Calculated properties

PBEsol ΔSCF on r2SCAN+rVV10 geometries predicts that a C atom (bonded to 3 H and Al; one of 2 alike) of intact adsorbed AlMe2Cl on α-cristobalite SiO2(101) with 4.9 Si-CH3 per nm² (coverage 0.61 per nm²) (remark: not checked against measurements) has a shift in C 1s binding energy from that of C bonded to 3 H and Al in gas-phase dimethylaluminum chloride (DMAC) of -1.93 eV.